Simulation summary

| Compound | Case | Functional | Remark | Harmonic wavenumber [cm-1] |
|---|---|---|---|---|
| siloxane-terminated α-quartz SiO₂(0001) | band of the N-C stretch of CH2 bonded to C and N (mixed with the Si-N stretch of N bonded to two C and two Si; the 2nd highest in wavenumber of 3 such; one mode per cell) at the reacting site after the step Hf(NEtMe)4 → Hf(NEtMe)3* + NEtMe*, cell area 1.4 nm² | r2SCAN+rVV10 | such values missed their lab check in r2SCAN+rVV10; the product may have lower forms; less sure, as it couples to atoms that were held | 766 |